Simulation summary

r2SCAN predicts that K2BaCeO4 [P2/m] has a ΔH_f of -2.6 eV per atom.
r2SCAN gives La2Zn6In [P-3m1] a ΔH_f of -0.4 eV per atom.
r2SCAN predicts that BiZrSbO6 [P-31c] has a ΔH_f of -2.2 eV per atom.
r2SCAN gives Sr2PdZn3 [Fmmm] a ΔH_f of -0.4 eV per atom.
r2SCAN predicts that PuZrN2Te [P21/m] has a ΔH_f of -1.6 eV per atom.
r²SCAN+U gives CeCmV2O8 [I-4m2] a ΔH_f of -3.1 eV per atom.
r²SCAN+U predicts that Fe2SnCl6 [C2/m] has a ΔH_f of -1.2 eV per atom.
r2SCAN gives LaP5 [P21/m] a ΔH_f of -0.7 eV per atom.
r²SCAN+rVV10 predicts that BiSc4Te3 [I4/mmm] has a ΔH_f of -1.2 eV per atom.
r2SCAN gives NiSnSe4 [Imma] a ΔH_f of -0.3 eV per atom.
r2SCAN gives Sr2NiZn6 [P-3m1] a ΔH_f of -0.1 eV per atom.
r2SCAN predicts that WMn3B4 [Pm] has a ΔH_f of -0.4 eV per atom.
r2SCAN gives Ba6Ag2S [P21/c] a ΔH_f of -0.6 eV per atom.
r2SCAN gives La8S [P-62m] a ΔH_f of -0.5 eV per atom.
r2SCAN gives Mg2MnN3 [Cmc21] a ΔH_f of -0.7 eV per atom.
r2SCAN predicts that ZrSnSi2O7 [C2] has a ΔH_f of -2.8 eV per atom.